Simulation summary

compound; symmetry; system; theory; nearest-neighbor Na-C distance (charge state +1) [Å]
4H-SiC; P63mc; interstitial Na; r²SCAN; 2.09